First-principles data

* CHCHCCHO adsorbate on Ir(111): rev-vdW-DF2 shortest bond from adsorbate C to surface Ir 2.00 Å, shortest bond from adsorbate O to surface Ir 2.05 Å, C-H bond length within the adsorbate 1.10 Å, longest C-C bond length within the adsorbate 1.45 Å, C-O bond length within the adsorbate 1.34 Å
* reaction Cu(hfac)* → Cu* + hfac* on Cu(111), hfac: hexafluoroacetylacetonate: RPBE//rev-vdW-DF2 (remark: this method puts whole depositions too far uphill) reaction energy (each species adsorbed separately) 1.07 eV
* α-gallia (R-3c, rhombohedral), Y_Ga, defect charge q = 0, n_def = 1 × 10^20 cm^-3, orientation-averaged: PBEsol (partly with r2SCAN force constants) + T-matrix and Boltzmann transport (remark: the same calculation in r2SCAN missed its lab check) reduction of the lattice thermal conductivity at 300 K 12 %, added thermal resistivity at 300 K 8.8 m K/kW
* MgCp2 adsorbed on β-Si3N4(0001) with 6.0 OH and 6.0 NH per nm², coverage 0.67 per nm², intact: HSE06-D3//r2SCAN+rVV10 (remark: not checked against measurements; the surface is metastable, as it has a lower form) adsorption energy (negative if bound) -0.65 eV
* kingstonite (Rh3S4) (C2/m, monoclinic), geometry optimized at the r²SCAN level, axis convention c < a < b: HSE06 hybrid DFT mean Fermi velocity 3.54 ×10⁵ m/s
* isolated system of one neutral hydrogen atom and one neutral iridium atom, state: lowest found, energy reference: free atoms: scalar-relativistic PBE0 (remark: not checked against measurements) interaction energy (0.07 Å apart) 8346.3 eV, interaction energy (0.1 Å apart) 4749.9 eV, interaction energy (0.125 Å apart) 3247.7 eV, interaction energy (0.15 Å apart) 2320.8 eV, interaction energy (0.2 Å apart) 1287.4 eV, interaction energy (0.25 Å apart) 783.1 eV
* gaseous SiMe2(NEtMe), name: (ethylmethylamido)dimethylsilicon: PBE0-D3(BJ)//ωB97X-D3(BJ) (remark: not checked against measurements) vertical ionization energy 6.38 eV, adiabatic ionization energy 5.42 eV, vertical electron affinity 0.09 eV, adiabatic electron affinity 0.72 eV, anion vertical detachment energy 1.47 eV
* isolated system of one neutral aluminum atom and one neutral yttrium atom, lowest-lying state found, rV(r)/(Z_1Z_2) in atomic units: scalar-relativistic r2SCAN (remark: not checked against measurements) screening function (0.2 Å apart) 0.261, screening function (0.25 Å apart) 0.202, screening function (0.3 Å apart) 0.158, screening function (0.35 Å apart) 0.126, screening function (0.4 Å apart) 0.103, screening function (0.45 Å apart) 0.0861
* ScAl7N8 (Cm), Mo on Al's site, an ordered alloy, on the 2a site with 4 N neighbours at a mean 1.91 Å: HSE06 hybrid DFT highest stable charge 3 e
* H2O + Cl → HCl + OH reaction with all species adsorbed on Ru(0001): harmonic transition-state theory on optB88-vdW//rev-vdW-DF2 (remark: the same calculation in rev-vdW-DF2 missed its lab check on barriers; only an estimate, as no saddle converged) log10 of the forward rate constant in s⁻¹ (200 °C, per site at unit coverages) -0.8, log10 of the forward rate constant in s⁻¹ (300 °C, per site at unit coverages) 1.7, log10 of the forward rate constant in s⁻¹ (400 °C, per site at unit coverages) 3.4, log10 of the backward rate constant in s⁻¹ (300 °C, per site at unit coverages) 12.9
* aqueous etch step in which H2O, aided by the H2PO4⁻ ion, breaks the Si-O bond of the SiO2 model cluster Si(OH)3-OSi(OH)3, 3 extra explicit H2O, [etchant] = 1 M, associative pathway: PBE0-D3(BJ)/SMD//B3LYP-D4 (remark: this method missed its lab check; the change with temperature is unreliable) log10 of the Eyring rate per bond in s⁻¹ (80 °C, 1 mol/L of etchant) 2.2, log10 of the Eyring rate per bond in s⁻¹ (160 °C, 1 mol/L of etchant) 3.6
* gaseous AlMe(NEt2)⁺, singlet, cation of: (diethylamido)(methyl)aluminium: ωB97X-D3(BJ) Hirshfeld charge on the Al atom 0.76 e, Hirshfeld charge on the methyl ligand 0.00 e, Hirshfeld charge on the diethylamido ligand 0.25 e
* InGaZnO4 (P2/m), Sn on Ga's site next to Zn on Ga's site, with its cations ordered, in its lowest form at each charge: HSE06 hybrid DFT (remark: not checked against measurements) relaxation volume (charge +1, Fermi level at the valence band top) 13.7 Å³, relaxation volume (charge +1, Fermi level at the conduction band bottom) 17.4 Å³
* the reaction Cu(hfac)(vtms)* → Cu(hfac)* + vtms* on Al-terminated θ-CuAl2(001) precovered with 15.9 Al per nm², 1.83 nm² cell, hfac: hexafluoroacetylacetonate, vtms: vinyltrimethylsilane, SiC5H12: harmonic transition-state theory on r2SCAN+rVV10//rev-vdW-DF2 (remark: the same calculation in rev-vdW-DF2 missed its lab check on clean surfaces' barriers; the surface itself rearranges; only an estimate, as no saddle converged; may be too fast, as any rise to the separated fragments isn't counted; further bonds break past the saddle) log10 of the reaction probability per collision from the gas (300 °C) 0.0
* the reactant complex of the gas-phase reaction MoOF4 + HOSiH2OSiH2OH → Mo(OSiH2OSiH2OH)(OH)F4, singlet; path: proton relay through the neighboring OH; second reactant: a molecular model of a pair of neighbouring silanols; surface modeled: silica: ωB97M-V//ωB97X-D3(BJ) (remark: not checked against measurements) enthalpy at 298 K relative to the separated reactants -78.9 kJ/mol
* cubic Cu3Au (Pm-3m, cubic), glide on (111) with slip vector 1/2[1-10], slip between atomic layers 2.09 Å apart, 3% compression along the plane normal, energies as enthalpies at fixed normal stress: r2SCAN meta-GGA (remark: not checked against measurements) unstable stacking fault energy (also relaxed sideways) 376 mJ/m², fraction of the slip at the energy's maximum (also relaxed sideways) 0.73